We ran PBEsol on SnS (Pnma, No. 62) (+1% uniaxial strain parallel to [001]) (remark: without LO-TO splitting) and found that its highest optical phonon frequency at Γ is 275 cm⁻¹. We ran LDA on InGaN2 (P-4m2, No. 115) and found that its ρ_calc is 6.794 g/cm³, its mean nearest-neighbor separation is 1.997 Å, its a-axis lattice constant is 3.308 Å, its cell parameter along the c axis is 4.746 Å and its average N-site bond length (4 nearest neighbors) is 2.039 Å.